{"compound": "monoclinic ordered Sb2Se0.5Te2.5", "space_group": "#8", "system": "neutral antisite Se on the Te sublattice (site 3 of 5), 30-atom host supercell, chemical potentials taken from the elemental phases", "method": "r2SCAN+D3(BJ)", "defect formation energy [eV]": -0.2}
{"compound": "Ir2Rh", "space_group": "P-3m1", "system": "(0001) surface, 19.8 Å film", "method": "r2SCAN+SOC", "surface formation energy [J m⁻²]": 2.4}